{"formula": "monoclinic La6PSe5", "sg": "#12", "xc": "r2SCAN+rVV10", "La 5d PDOS per atom integrated over occupied states": 2.1, "La 4f PDOS per atom integrated over occupied states": 0.2, "lanthanum 4f band centre (filled states only, Fermi level at zero) [eV]": -2.38, "P 3p PDOS per atom integrated over occupied states": 3.7, "phosphorus 3p band centre (filled states only, Fermi level at zero) [eV]": -2.86, "Se 4p PDOS per atom integrated over occupied states": 4.5}
{"formula": "tetragonal Fr3PtO4", "sg": "#139", "xc": "r²SCAN", "ΔHf [eV per atom]": -1.14}